Computed values

r2SCAN+U predicts that Na<sub>2</sub>Ca<sub>6</sub>Mn<sub>8</sub>H<sub>3</sub>Si<sub>15</sub>BO<sub>45</sub> [P1, triclinic] has a shear modulus of 51 GPa and a Young's modulus of 130 GPa. r2SCAN+rVV10 predicts that K<sub>2</sub>ScTe<sub>2</sub> [P-3m1, trigonal] has a shear modulus of 7 GPa and a Young's modulus of 17 GPa. r2SCAN+rVV10 predicts that GaSeI [Pca2<sub>1</sub>, orthorhombic] has a shear modulus of 11 GPa and a Young's modulus of 27 GPa. r2SCAN+U+rVV10 predicts that MoF<sub>3</sub> [Pm-3m, cubic] has a shear modulus of 37 GPa and a Young's modulus of 99 GPa.